Calculated properties

We ran GGA-PBEsol on SrNbO₃(11-20) surface (R-3c) (slab thickness = 11.4 Å) and found that its theoretical band gap is 0.00 eV. When MgCr5Se8 (I-4m2) is calculated with LDA, the DOS within ~0.4 eV of EF is 0.313 states/eV per atom, the spin polarization ratio near the Fermi energy is 97.60 % and the maximum site-projected spin moment is 3.782 μB. When In₄Sc₂Ag₅Pd (I4mm) is calculated with OFR2 (remark: doubtful: it includes the strain energy of another functional's geometry), the ΔEf is -0.23 eV/atom. We ran HISS on La₆IrCo (R-3) and found that its DOS within ~0.2 eV of EF is 0.761 states/eV per atom. We ran SevenNet-l3i5 (machine-learned potential) on MnAu₂Ag₆(0 0 1) surface (C2/m) (slab thickness = 6.0 Å) and found that its surface formation energy is 0.78 J/m². When Ba₂GeNAs(0 1 0) surface (P2₁/m) (slab thickness = 10.4 Å) is calculated with r²SCAN, the surface formation energy is 0.45 J/m². We ran r²SCAN on In₇AlP₇As (Pm) and found that its lattice parameter a is 7.195 Å, its cell parameter along the b axis is 4.154 Å and its c-axis length is 13.79 Å. When ordered Sn₀.₅Ge₀.₂₅Si₀.₂₅ (Pm) is calculated with r²SCAN, the DOS within ~0.4 eV of EF is 0.062 states/eV per atom. When TaSiC₂ (Cm) is calculated with rev-vdW-DF2 (remark: doubtful: it includes the strain energy of another functional's geometry), the ΔEf is 0.00 eV/atom. We ran GGA-PBEsol on the point defect Ga_Al in ordered Hf₀.₅Ti₁.₅Al (P-3m1) (1/12 substitution) and found that its substitution energy E_sub is -0.33 eV. We ran MS2 on the (11-20) surface of MgCd2Se3 (P-3m1) (7.9 Å film) and found that its ionization potential is 5.24 eV. When ordered Hf₀.₂Ti₀.₈N (Immm) is calculated with GGA-PBEsol, the incompressibility is 292 GPa. When CuTa₂O₆ (Imm2) is calculated with GGA-PBEsol (remark: doubtful), the electron band mass is 2.21 m_e. When La₂CoAlO₆(11-20) surface (R-3) (slab thickness = 5.4 Å) is calculated with r²SCAN, the net magnetic moment μ is 0.40 Bohr magnetons per atom. We ran HSE06 on the point defect Ir_Sr in SrCu₂O₂ (I4₁/amd) (Ir doping level: 25%) (remark: doubtful) and found that its theoretical largest gap near EF is 0.869 eV. In the lab, undoped SrCu2O2 (tetragonal, I41/amd) shows a band gap of 3.3 eV (direct). We ran HSE06 on Pu4O4ICl3 (I4mm) (remark: doubtful: it includes the strain energy of another functional's geometry) and found that its excess enthalpy over a mechanical mixture of P4/nmm PuOCl and P4/nmm PuOI is 27.42 meV atom⁻¹. When In₂Ge(1 1 0) surface (Fm-3m) (slab thickness = 7.2 Å) is calculated with GGA-PBEsol, the workfunction is 4.17 eV. We ran r2SCAN+D3(BJ) on the point defect Cd_In in InSiTe₃ (P-31m) (1/6 substitution) and found that its substitution energy E_sub is 0.68 eV. When the point defect Scᵢ⁰ in ScPdSi (P31m) (27 atoms per supercell) is calculated with BEEF-vdW, the DOS within ~0.4 eV of EF is 0.466 states/eV per atom. We ran HSE06 on Co3RhCu4Al8 (Imm2) (remark: doubtful: it includes the strain energy of another functional's geometry) and found that its excess enthalpy over a mechanical mixture of Cmme RhCuAl₂ and Cmme CoCuAl₂ is 4.391 meV atom⁻¹. When the point defect Ni_Pd⁰ (next to 4 Fe, 2 Ni and 6 Pd) in FePd₂Ni (P2/m) (32-atom simulation cell, with respect to the elemental phases) is calculated with r2SCAN+rVV10 (remark: doubtful: it includes the strain energy of another functional's geometry), the defect formation enthalpy ΔHf is -0.01 eV. We ran LDA+U on Co₃Se₄O₁₀Cl₂ (C2/m) and found that its theoretical largest gap near EF is 1.621 eV and its theoretical occupied-unoccupied gap is 1.621 eV. When Ta substituting for Se (site 1 of 2) in γ-GaSe (R3m) (12.5% Ta) is calculated with r2SCAN+rVV10, the total magnetization of the cell is 1 μB and the maximum site-projected spin moment is 0.799 μB. We ran HSE06 on BaSrZnP₂ (Cmc2₁) and found that its theoretical direct gap Eg,dir is 1.480 eV. We ran GGA-PBEsol on the point defect Bi_Si in Mg₂SiTe₄ (I-42m) (1/8 substitution) and found that its substitution energy E_sub is 0.91 eV. When Sr₃PdSn₃Bi₂(10-10) surface (P-62m) (slab thickness = 14.1 Å) is calculated with r²SCAN, the surface formation energy is 0.37 J/m². When Sr₄Zn(1 0 1) surface (I4/m) (slab thickness = 11.2 Å) is calculated with BEEF-vdW, the DOS within ~0.2 eV of EF is 1.353 states/eV per atom. We ran r2SCAN+rVV10 on ordered ZrSe₁.₅Te₀.₅ (Cc) and found that its theoretical band gap is 0.26 eV. We ran WC on WMoGeSi₃ (Cmcm) and found that its DOS within ~0.4 eV of EF is 0.152 states/eV per atom. When the point defect Co_Nb in Nb₂O₅ (P-1) (1/8 substitution) is calculated with r2SCAN+rVV10, the theoretical largest gap near EF is 0.563 eV and the theoretical occupied-unoccupied gap is 0.339 eV. Experimentally, undoped Nb2O5 (amorphous) has a band gap of 3.4 eV. We ran HSE06 on a (10-10)-cut slab of AuPd₂InSn₂ (thickness: approx. 12 Å, indexing: ordered cell, substitution: Pb for outermost Sn) and found that its theoretical band gap is 0.00 eV. We ran r²SCAN on RaCd2P2 (I4/mmm) and found that its electron band mass is 0.29 m_e.